DFT results

Q: What does PBEsol give for NiRuWSi<sub>3</sub> (R3m)?
A: The mean atomic volume is 14.6 Å3/atom.

Task: estimate the HSE06 result for a (101) film of Ir3Si (about 11 Å thick, with Ru for the outermost Ir).
Answer: density of electronic states g(E) within roughly 0.2 eV on either side of the Fermi level 0.444 states/eV per atom

Task: estimate the PET-OMat-S (machine-learned potential) result for ordered Sn<sub>0.25</sub>Ge<sub>0.5</sub>Si<sub>0.25</sub>Se<sub>0.25</sub>S<sub>1.75</sub> (P1).
Answer: isotropic shear modulus μ (Hill approximation) 11.16 GPa, polycrystalline Young's modulus (Hill) 27.32 GPa, max. Γ phonon freq. (computed cell) 519.3 cm^-1, mixing energy relative to SnGe<sub>2</sub>SiSe<sub>8</sub> and SnGe<sub>2</sub>SiS<sub>8</sub> in the P2 structure 6.542 meV atom⁻¹, polycrystalline Poisson's ratio ν (Hill average) 0.224 and longitudinal sound velocity v<sub>l</sub> (polycrystalline) 3.199 km/s

Q: What does LDA give for a neutral V<sub>Zr</sub> center (8-fold site) in Pb<sub>3</sub>Zr<sub>5</sub>As (P6<sub>3</sub>/mcm) (36 atoms per supercell)?
A: The density of electronic states g(E) within roughly 0.4 eV on either side of the Fermi level is 0.610 states/eV per atom.

Q: What does r2SCAN+SOC give for Sn<sub>2</sub>CuAu (P3m1)?
A: The density of electronic states g(E) within roughly 0.4 eV on either side of the Fermi level is 0.329 states/eV per atom.

Task: estimate the r2SCAN result for an As<sub>Sb</sub> center in Sc<sub>4</sub>Ge<sub>2</sub>Sb (I-42d) (1 out of 4).
Answer: cell parameter a 8.399 Å, cell parameter along the c axis 8.286 Å, ⟨d⟩ from the doped site to its 8 NNs 2.875 Å and change in cell volume per atom -1.599 %

Task: estimate the r2SCAN result for Pd<sub>3</sub>Ca<sub>2</sub>Sb (P6<sub>3</sub>/mmc).
Answer: cell parameter a 5.640 Å and cell parameter along the c axis 8.748 Å

Task: estimate the r2SCAN result for a slab model of the (001) surface of CoLaGe<sub>2</sub> (around 8 Å in thickness).
Answer: density of electronic states g(E) within roughly 0.2 eV on either side of the Fermi level 0.783 states/eV per atom

Task: estimate the r2SCAN result for Zn<sub>2</sub>Au<sub>3</sub>AgPd<sub>4</sub> (Amm2).
Answer: v<sub>t</sub> (polycrystal) 1.792 km/s and Debye characteristic temperature from elastic data 241.2 K

Q: What does optB88-vdW give for a (010)-oriented BiSc<sub>6</sub>Se<sub>3</sub> surface (P2<sub>1</sub>/m) (7.7 Å thin film)?
A: The work function Φ is 3.58 eV.

Q: What does r2SCAN+D3(BJ) give for a sheet of BiSbS2I2 (Pmn21) (1 layer)?
A: The cleaving energy is 0.38 J/m^2.

Q: What does WC give for a Sn<sub>Zn</sub> center in ZnAu<sub>3</sub>Y<sub>4</sub> (P4/mmm) (1 out of 4) (remark: doubtful: it includes the strain energy of another functional's geometry)?
A: The energy of substitution is -0.79 eV.

Q: What does PBEsol give for Pd<sub>3</sub>Co<sub>3</sub>Fe<sub>2</sub> (P-1)?
A: The mean atomic volume is 12.4 Å3/atom.

Q: What does PET-OMat-S (machine-learned potential) give for In<sub>2</sub>Ag<sub>2</sub>Cu<sub>4</sub>Au (C2/m)?
A: The incompressibility is 98 GPa.

Q: What does r2SCAN give for Co substituting for Fe in FeB (Cmcm) (1 in 12)?
A: The energy of substitution is 0.16 eV.

Task: estimate the HSE06 result for a (010)-oriented RbH<sub>2</sub>OF surface (Pnma) (6.2 Å thin film).
Answer: EA 0.96 eV

Task: estimate the PBEsol result for the (0001) surface of PuCl3 (P63/m) (8.3 Å film) (remark: doubtful).
Answer: density of electronic states g(E) within roughly 0.2 eV on either side of the Fermi level 1.910 states/eV per atom and spin polarization near E<sub>F</sub> 100 %

Task: estimate the PBEsol result for a neutral Si vacancy in TaRuSi (Pnma) (24-atom cell, from the pure elements).
Answer: ΔE<sub>f</sub> 3.99 eV

Q: What does TASK give for a vanadium-on-platinum substitution in PtS (P4<sub>2</sub>/mmc) (1 out of 16)?
A: The largest local spin magnetic moment μ<sub>spin</sub> is 2.663 Bohr magnetons.

Task: estimate the HISS result for the (110) surface of Hf4MnRh3 (P4/mmm) (9.1 Å film).
Answer: work function Φ 4.26 eV

Task: estimate the PBEsol result for a Zn<sub>In</sub> center (6-fold site) in Bi<sub>3</sub>In<sub>3</sub>S<sub>8</sub> (R-3m) (1 out of 6).
Answer: density of electronic states g(E) within roughly 0.4 eV on either side of the Fermi level 0.206 states/eV per atom

Task: estimate the MACE-MPA-0 (machine-learned potential) result for ordered BaScCuTe<sub>0.5</sub>Se<sub>2.5</sub> (Amm2).
Answer: heat of formation -1.43 eV per atom

Task: estimate the r2SCAN result for a sheet of TaTe2.
Answer: work function Φ 5.02 eV

Q: What does LDA give for an atomically thin sheet of SnH<sub>2</sub>F<sub>2</sub> (P2<sub>1</sub>) (2-layer slab)?
A: The effective mass of electrons is 1.47 mₑ.

Q: What does r2SCAN+D3(BJ) give for a sheet of InGaSe2 (P3m1) (3 layers) (remark: doubtful)?
A: The EA is 4.26 eV.

Task: estimate the HSE06+D3(BJ) result for an I<sub>Te</sub> center in ordered In<sub>0.25</sub>Ga<sub>0.75</sub>Te<sub>0.25</sub>Se<sub>0.75</sub> (P3m1) (1 out of 4) (remark: doubtful: it includes the strain energy of another functional's geometry).
Answer: energy of substitution 0.78 eV

Task: estimate the r2SCAN result for the (001) surface of LiCaAs (Pnma) (15.7 Å film).
Answer: surface energy 0.88 J/m^2

Q: What does PBEsol give for a neutral V<sub>Pt</sub> center in AlPd<sub>5</sub>Pt<sub>2</sub> (Pbam) (32 atoms per supercell)?
A: The density of electronic states g(E) within roughly 0.4 eV on either side of the Fermi level is 1.022 states/eV per atom.

Q: What does r2SCAN+SOC give for AuCuLaGe<sub>2</sub> (I-4m2)?
A: The density of electronic states g(E) within roughly 0.4 eV on either side of the Fermi level is 0.266 states/eV per atom.

Task: estimate the r2SCAN+rVV10 result for Ge<sub>2</sub>BiSb<sub>3</sub>Te<sub>8</sub> (Cm) (remark: doubtful: it includes the strain energy of another functional's geometry).
Answer: heat of formation -0.11 eV per atom

Q: What does r2SCAN+SOC give for the (11-20) surface of Sc4C2SSe (P-6m2) (6.9 Å film) (remark: doubtful: it includes the strain energy of another functional's geometry)?
A: The surface energy is 1.56 J/m^2.

Q: What does HSE06 give for a neutral F vacancy in CaMnF6 (P312) (24-atom cell)?
A: The theoretical width of the largest electronic gap close to E<sub>F</sub> is 3.731 eV, the theoretical energy of the lowest unoccupied state relative to the highest occupied state is 3.731 eV, the total spin moment per cell is 10 Bohr magnetons and the largest local spin magnetic moment μ<sub>spin</sub> is 3.713 Bohr magnetons.